DFT results

When KTb(C2O4)(SO4)·H2O [P21/c] is calculated with r2SCAN+rVV10, the nearest-neighbour H–O distance is 0.98 angstrom, the nearest-neighbour C–O distance is 1.25 angstrom, the nearest-neighbour S–O distance is 1.47 angstrom, the nearest-neighbour Tb–O distance is 2.30 angstrom and the nearest-neighbour K–O distance is 2.72 angstrom.
We ran r2SCAN+rVV10 on AgLi2Br2Cl [Cmc21, No. 36] and found that its nearest-neighbour Li–Cl distance is 2.33 angstrom, its nearest-neighbour Li–Br distance is 2.50 angstrom and its nearest-neighbour Ag–Cl distance is 2.60 angstrom.